r2SCAN+rVV10 run on Im-3m Ta(110) on P63/mmc Ru(0001), fit 2 finished: work of separation = 5.84 J/m², shortest distance across = 2.49 Å, contact potential = -0.163 eV
r2SCAN+rVV10 run on cubic potassium magnesium fluoride (100)/cubic barium stannate (100) interface, lattice match 4 finished: work of separation = 0.970 J/m², shortest distance across = 2.05 Å, interface dipole = -0.0522 eV
r2SCAN+rVV10 run on rhombohedral molybdenum diboride (10-14)/titanium disilicide (001) [Cmcm] interface, lattice match 2 finished: work of separation = 2.91 J/m², shortest distance across = 2.05 Å, contact potential = 0.218 eV
r2SCAN+rVV10 run on Fm-3m Cu(110) on P-3m1 SrZn2P2(0001) (remark: this method failed a lab check: work of separation) finished: work of separation = 2.25 J/m²
r2SCAN+rVV10 run on bcc tungsten(100)/cubic hafnium carbide (100) interface, lattice match 2 finished: work of separation = 6.15 J/m², shortest distance across = 2.07 Å, contact potential = 0.0297 eV
r2SCAN+rVV10 run on tetragonal BST50(100) [perovskite (110)]/monoclinic bismuth scandate (010) interface finished: work of separation = 2.02 J/m², shortest distance across = 1.90 Å
r2SCAN+rVV10 run on pyrite-type palladium diantimonide (100)/cubic tantalum nitride (100) interface finished: work of separation = 1.21 J/m², shortest distance across = 2.86 Å, contact potential = 1.43 eV
r2SCAN+rVV10 run on I4/mmm Hf3Te2(001) on Fm-3m ZrO2(111) (remark: this method failed a lab check: work of separation) finished: work of separation = 0.352 J/m²
r2SCAN+rVV10 run on trigonal MgAl2C2(0001)/cubic calcium selenide (100) interface finished: work of separation = 0.631 J/m², shortest distance across = 2.68 Å, interface dipole = 0.499 eV
r2SCAN+rVV10 run on orthorhombic Zr3AlN(010)/C15 YRh2(111) interface finished: work of separation = 4.10 J/m², shortest distance across = 2.33 Å, contact potential = 0.647 eV
r2SCAN+rVV10 run on bcc tantalum(110)/ε-ZnO2H2(001) interface (remark: this method failed a lab check: work of separation) finished: work of separation = 2.41 J/m²
r2SCAN+rVV10 run on cubic lanthanum dihydride (110)/hexagonal Zr5Ge3(10-10) interface, lattice match 2 finished: work of separation = 2.14 J/m², shortest distance across = 2.09 Å, contact potential = -1.86 eV
r2SCAN+rVV10 run on Fm-3m LiF(100) on P63/mmc MoSe2(0001) finished: work of separation = 0.297 J/m², shortest distance across = 3.07 Å, interface dipole = -0.379 eV
r2SCAN+rVV10 run on body-centered tetragonal indium(101)/α-Ti2Se(010) interface finished: work of separation = 1.98 J/m², shortest distance across = 2.87 Å, contact potential = 0.159 eV
r2SCAN+rVV10 run on hexagonal tungsten carbide (10-10)/cubic strontium titanate (110) interface (remark: this method failed a lab check: work of separation) finished: work of separation = 1.20 J/m²
r2SCAN+rVV10 run on rhodium(001) in contact with zinc fluoride (110) (rutile type) (remark: this method failed a lab check: a work of adhesion's change between two substrates) finished: work of separation = 0.940 J/m², work of adhesion (at most twice the metal's surface energy) = 0.937 J/m², contact angle = 134 degrees
r2SCAN+rVV10 run on orthorhombic molybdenum trioxide (100)/cubic sodium chloride (110) interface finished: work of separation = 0.259 J/m², shortest distance across = 2.66 Å, interface dipole = -0.00189 eV
r2SCAN+rVV10 run on orthorhombic dimolybdenum carbide (111)/cubic MgPd(110) interface finished: work of separation = 2.91 J/m², shortest distance across = 2.12 Å, contact potential = -0.0439 eV
r2SCAN+rVV10 run on cubic calcium oxide (100)/orthorhombic Si2CN4(100) interface finished: work of separation = 1.64 J/m², shortest distance across = 1.70 Å, interface dipole = -3.87 eV
r2SCAN+rVV10 run on fcc cobalt(100)/monoclinic zinc diarsenide (100) interface (remark: this method failed a lab check: work of separation) finished: work of separation = 1.84 J/m²
r2SCAN+rVV10 run on Fm-3m SrSe(100) on R-3m Bi2Te3(0001) finished: work of separation = 0.305 J/m², shortest distance across = 3.54 Å, interface dipole = -0.277 eV
r2SCAN+rVV10 run on cubic potassium bromide (100)/rock-salt neodymium nitride (100) interface finished: work of separation = 0.309 J/m², shortest distance across = 3.28 Å, interface dipole = -0.473 eV
r2SCAN+rVV10 run on rhombohedral In6WO12(12-3-1)/tetragonal silver aluminum sulfide (110) interface finished: work of separation = 1.32 J/m², shortest distance across = 1.72 Å, interface dipole = -0.735 eV
r2SCAN+rVV10 run on β-Mo2N(001)/tetragonal TaMoN(001) interface finished: work of separation = 3.81 J/m², shortest distance across = 2.13 Å, contact potential = 0.965 eV
r2SCAN+rVV10 run on BL CrOBr finished: work of separation = 0.259 J/m², shear stiffness = 18.0 GPa/nm, gap between the layers' outermost nuclei = 2.90 Å
r2SCAN+rVV10 run on I4/mmm TaNi2(001) on C2/m Sc2Si2O7(010) (remark: this method failed a lab check: work of separation) finished: work of separation = 1.54 J/m²
r2SCAN+rVV10 run on pyrite-type palladium diantimonide (100)/fcc copper(111) interface, lattice match 2 finished: work of separation = 1.84 J/m², shortest distance across = 2.46 Å, contact potential = -0.340 eV
r2SCAN+rVV10 run on Ag(111) on TiN(110) (rock salt structure) finished: work of separation = 1.94 J/m², work of adhesion (at most twice the metal's surface energy) = 1.94 J/m², contact angle = 55.3 degrees, spacing = 2.42 Å
r2SCAN+rVV10 run on Fm-3m GeTe(110) on Fd-3m La2Hf2O7(110) finished: work of separation = 0.526 J/m², shortest distance across = 1.83 Å, interface dipole = 1.18 eV
r2SCAN+rVV10 run on orthorhombic strontium pyroniobate (010)/perovskite yttrium scandate (001) interface finished: work of separation = 1.35 J/m², shortest distance across = 2.36 Å, interface dipole = -0.931 eV
r2SCAN+rVV10 run on cubic indium phosphide (110)/monoclinic Ba2ZnO3(001) interface, lattice match 3 finished: work of separation = 1.19 J/m², shortest distance across = 2.11 Å, interface dipole = 1.87 eV
r2SCAN+rVV10 run on P42/mnm RuO2(100) on Fm-3m TiN(100) finished: work of separation = 2.51 J/m², shortest distance across = 1.80 Å, contact potential = 3.06 eV